First-principles data

According to PBE0-D3(BJ) on r2SCAN+rVV10 geometries, the reaction S-S + NH3 → S-NH2 + H-S of one molecule with one S-S bond in a-GeS2 (mean over 3 typical bonds) (remark: barely checked against measurements; a learned potential made the glass; probably about 0.2 eV too low, to judge by coupled cluster on molecules; many such bonds gave no path; at some sites it includes the molecule's move from another atom, where it may react more easily) has an Ea (from the molecule's lowest state next to the bond) of 2.18 eV.

According to RPBE//r2SCAN+rVV10, the etch step (*C)3CH + Cl(g) → (*C)3C• + HCl(g) (Cl• taking H) on hydrogen-terminated diamond(111), one H atom per top C (0.88 nm² cell) (remark: r2SCAN+rVV10 missed its lab check on barriers; no saddle was found; semilocal DFT tends to lower or remove radicals' barriers; the gas has taken charge in one state, which semilocal DFT tends to put too low) has an activation energy Ea, referenced to the adsorbed state of 0.80 eV.

At the rev-vdW-DF2//r2SCAN+rVV10 level, the etch step *NiBr + *Br → NiBr2(g) (the Ni is an adatom, and takes Br from the terrace) on NiAl(110) with 4.3 Br per nm² on its terrace (0.92 nm² cell) (remark: not checked against measurements; a structure isn't fully relaxed) shows an Ea of 0.14 eV and a reverse barrier from the adsorbed products of 0.09 eV.

According to HSE06-D3(BJ)//r2SCAN+rVV10, the etch step H2O2(g) → H2O (near the surface, with no covalent bond to it) + O (on the site's neighbour Si and a further Si), with the surface's Si-Si parted (the first reaction of H2O2 near the C-Si back bond of (*Si)2(*SiH)CH; C in place of the reacting Si atom) on Si(100)(2×1) with two H atoms per dimer (one on each Si) (1.18 nm² cell) (remark: r2SCAN+rVV10 missed its lab check on barriers; another bond may react more easily) has a forward barrier from the adsorbed state of 0.85 eV, a saddle-point energy relative to the separated-reactant asymptote of 0.51 eV, an energy barrier for the reverse reaction of 5.98 eV and an Ea,overall (largest value of later-state energy minus earlier-state energy) of 0.85 eV.

According to HSE06-D3(BJ)//r2SCAN+rVV10 with a ωB97M-V cluster correction, the reaction N-H* + ZrCp(NMe2)3 → N-Zr(NMe2)3* + CpH (first ligand exchange) on β-Si3N4(0001) with 6.0 NH2 and 6.0 NH per nm² (1.50 nm² cell) (remark: r2SCAN+rVV10 missed its lab check on barriers; a higher saddle may lie on the way) has a forward barrier from the adsorbed state of 2.29 eV, a saddle-point energy relative to the reactant asymptote of 1.45 eV, a reverse barrier from the adsorbed products of 1.24 eV and an overall energy barrier including desorption (largest rise from any state to a subsequent one) of 2.29 eV.

At the RPBE//r2SCAN+rVV10 level, the ligand transfer Cl* + Zn(CH3)2 → CH3* + ZnCl(CH3), which hands CH3 to a top Cu atom (originally bonded to 3 Cl) on CuCl(110) (1.60 nm² cell) (remark: r2SCAN+rVV10 missed its lab check on barriers; a lower path may exist; the whole slab distorted, so it may not be the real surface) shows an activation energy Ea, referenced to the adsorbed state of 0.45 eV, a saddle-point energy relative to the separated reactants of 0.87 eV and a reverse barrier from the adsorbed products of 0.45 eV.

According to RPBE//r2SCAN+rVV10, the reaction O-H* + MgCp2 → O-Mg(C5H5)* + CpH (first ligand exchange) on hydroxylated anatase TiO2(001) surface with a terminal OH density of 4.7 nm⁻² (1.28 nm² cell) (remark: r2SCAN+rVV10 missed its lab check on barriers; a structure isn't fully relaxed; charge probably enters the slab's conduction band, so it's sensitive to the k-mesh and method) has an energy barrier from a local minimum to a saddle point, largest along the path of 0.55 eV.

According to HSE06-D3(BJ)//r2SCAN+rVV10, the etch step Cl2(g) → Cl (held as an anion, near the surface but with no covalent bond to it) + Cl (on 1 Se) (Cl2 breaking its Cl-Cl bond) on monolayer WSe2 (1.51 nm² cell) (remark: not checked against measurements) has a forward barrier from the adsorbed state of 1.38 eV, a saddle-point energy relative to the separated-reactant asymptote of 1.04 eV and an energy barrier for the reverse reaction of 0.26 eV.

According to r2SCAN+rVV10, the reaction S-H* + Si2Cl6 → S-Si(SiCl3)Cl2* + HCl (first ligand exchange; SiCl3 = trichlorosilyl) on zinc-blende-structure ZnS(110) with one H2S on each top Zn, two intact for every one split into SH and H (1.22 nm² cell) (remark: this method missed its lab check on barriers; the reference surface relaxed to a lower form) has an Ea (relative to the adsorbed state) of 0.70 eV, a ΔETS with reactants at infinite separation as reference of 0.21 eV, a reverse barrier from the adsorbed products of 0.61 eV and an overall energy barrier including desorption (largest rise from any state to a later one) of 0.70 eV.

According to r2SCAN+rVV10, the reaction SiH3* → SiH2* + H* (decomposition of an adsorbed fragment; the group's H moves to a surface Al atom that is three or more bonds from its site, and its Si atom bonds to a surface N atom that is two bonds from its site) at two bonded surface atoms (Al-H and N-SiH3) on otherwise clean AlN(10-10) (1.23 nm² cell) (remark: this method missed its lab check on barriers) has an Ea of 1.32 eV and a backward energy barrier of 0.32 eV.

According to rev-vdW-DF2//r2SCAN+rVV10, the reaction Pt(MeCp)Me3 → Pt(MeCp)Me2* + Me* (dissociative adsorption) on bare Ru(0001) (1.01 nm² cell) (remark: r2SCAN+rVV10 missed its lab check on barriers; a barrierless path may exist; a higher saddle may lie on the way; a lower path may exist; the path was followed in a higher electronic state) has an Ea (relative to the adsorbed state) of 0.81 eV and an overall kinetic barrier (largest cumulative energy climb between any state and a later one) of 0.81 eV.

According to PBE0-D3(BJ) on r2SCAN+rVV10 geometries, the reaction Si-O + HCl → Si-Cl + H-O of one molecule with one Si-O bond in a-Al2SiO5 (at the bond with the lowest transition state found) (remark: barely checked against measurements; a learned potential made the glass; probably about 0.2 eV too low, to judge by coupled cluster on molecules; the search is unsure in glasses with a metal; the molecule may have easier ways to react; the attacked bond doesn't fully break) has an Ea (from the molecule's lowest state next to the bond) of 0.59 eV.